crystal, case, theory, remark, adsorption energy before reaction (negative if bound) [eV], reaction energy (from the separated reactants to the product) [eV], "reaction energy (from the separated reactants to the product, at the best site found) [eV]"
a-SiO2 with 2.1 OSiMe3/nm² and 2.1 OH/nm², "etch step (*O)3Si(OH) + H2O(g) → (*O)2Si(OH)2 + *OH (H2O breaking the Si-O back bond), at the Si that starts bonded to O at 1.60, O at 1.61, O at 1.62 and O at 1.65 Å, whose 1.65 Å bond breaks, 1.45 nm² cell", HSE06-D3(BJ)//r2SCAN+rVV10, not checked against measurements; one patch of a glass that a learned potential made; one site of one small amorphous model, -0.48, -0.04, -0.12